DFT results

With DFT-PBEsol, we obtain for monoclinic intermetallic Ni4AgPdSn8 in #12 a density of electronic states g(E) within roughly 0.4 eV on either side of the Fermi level of 0.365 states/eV per atom, a G_VRH of 46.59 GPa, a Hill Young's modulus E_H of 121.7 GPa, a maximum phonon frequency at Γ (simulation cell) of 223.2 1/cm, an energy relative to the composition-weighted average of Ni2AgSn4 and Ni2PdSn4 in their R-3m forms of -0.129 meV/atom and a VRH Poisson's ratio of 0.306.

With rMS-RPBEl, we obtain for Pb_Ga in hexagonal intermetallic LaGa3 in #194 (1/18 substitution) a density of electronic states g(E) within roughly 0.4 eV on either side of the Fermi level of 0.301 states/eV per atom.

Calculations on IrRhZnAl in F-43m with DFT-PBEsol yield a softest optical mode frequency at q = 0 (negative if unstable) of 176.7 1/cm.

Calculations on Ge_In in hexagonal intermetallic Zr5InPb3 in #193 (1/4 substitution) with DFT-PBEsol yield a substitution energy of -1.48 eV.

With rSCAN, we obtain for vanadium replacing Ag in chalcopyrite silver aluminium diselenide in #122 (25% V substitution) a net spin magnetic moment per cell of 3.958 Bohr magnetons and a maximum local spin moment of 2.989 Bohr magnetons.

Calculations on Hf5MnRh4 in P4/mmm with MACE-MPA-0 (machine-learned potential) yield a c44 of 57.80 GPa, a VRH Poisson's ratio of 0.362, a longitudinal acoustic velocity (polycrystalline average) of 4.147 km/s, a transverse wave speed c_T in a polycrystalline solid of 1.926 km/s and a Debye temperature from elastic constants of 250.5 K.

Calculations on Hf_Ta (next to 4 Ta and 4 W) in rhombohedral intermetallic Ta4W3 in #166 (1/16 substitution) with DFT-r2SCAN yield a cell length a of 4.583 Å, a c-axis lattice parameter of 19.65 Å, a mean distance between the dopant and its 8 nearest neighbours of 2.844 Å and a relative change in volume per atom of 0.624 %.

Calculations on cubic Y2Sc6O (yttrium scandium oxide) in #225 with DFT-r2SCAN yield a cell length a of 9.477 Å.